Simulation summary

NiIrPt₃Cu₉Ga₂ (Pm, #6) by r²SCAN+rVV10 => density 12.81 g/cc, E_compound − E_competing phases 75 meV/atom, energy of cohesion 4.81 eV per atom, total DOS at the Fermi energy 0.35 per eV per atom
Hf₂Zr₅B₄N₄ (P3m1, #156) by r2SCAN meta-GGA => density 8.35 g/cc, E_compound − E_competing phases 67 meV/atom, energy of cohesion 7.11 eV per atom, total DOS at the Fermi energy 0.24 per eV per atom
Hg2Co12Si16O41Cl8 (Cm) by r²SCAN+U+rVV10 => density 3.02 g/cc, E_compound − E_competing phases 39 meV/atom
Ti2TcSi2 (P4/mbm) by r2SCAN meta-GGA => density 5.75 g/cc, E_compound − E_competing phases 59 meV/atom, energy of cohesion 5.79 eV per atom, total DOS at the Fermi energy 0.69 per eV per atom
SrNdSbS₄ (Pnma, #62) by r²SCAN+rVV10 => density 4.67 g/cc, E_compound − E_competing phases 1 meV/atom
Nb15VMn16 (Fm-3m) by r2SCAN meta-GGA => density 8.58 g/cc, E_compound − E_competing phases 64 meV/atom, energy of cohesion 4.74 eV per atom, total DOS at the Fermi energy 0.34 per eV per atom
Cu2NiIn (Cmcm) by r2SCAN meta-GGA => density 9.36 g/cc, E_compound − E_competing phases 70 meV/atom, energy of cohesion 3.75 eV per atom, total DOS at the Fermi energy 0.40 per eV per atom
Cs₄Bi₂O₅ (P2₁/m, #11) by r²SCAN+rVV10 => density 5.90 g/cc, E_compound − E_competing phases 42 meV/atom, energy of cohesion 3.53 eV per atom
Cs₂Pd₃Te₄ (Fmmm, #69) by r²SCAN+rVV10 => density 6.18 g/cc, E_compound − E_competing phases -32 meV/atom, energy of cohesion 3.52 eV per atom
La15MoO16Se4S8 (Pmm2) by r2SCAN meta-GGA => density 5.54 g/cc, E_compound − E_competing phases 79 meV/atom, energy of cohesion 6.25 eV per atom
Rb3Bi2(PO4)3 (C2/c) by r2SCAN meta-GGA => density 5.31 g/cc, E_compound − E_competing phases -16 meV/atom, energy of cohesion 4.79 eV per atom
Hf₄O₇(CO₃) (P1̄, #2) by r2SCAN meta-GGA => density 8.55 g/cc, energy of cohesion 7.35 eV per atom
TaTeS (R-3m), no spin by optB86b-vdW => density 8.24 g/cc, total DOS at the Fermi energy 1.239 per eV per atom
Y2Ru3Si (R-3m) by DFT (PBEsol) => density 8.36 g/cc, E_compound − E_competing phases 36 meV/atom, total DOS at the Fermi energy 0.93 per eV per atom
CaNiSn₂ (Cmcm, #63) by r2SCAN meta-GGA => density 6.09 g/cc, energy of cohesion 3.79 eV per atom, total DOS at the Fermi energy 0.409 per eV per atom
Nb3WSe8 (Cm) by r²SCAN+rVV10 => density 6.93 g/cc, E_compound − E_competing phases 9 meV/atom, energy of cohesion 5.10 eV per atom, total DOS at the Fermi energy 0.20 per eV per atom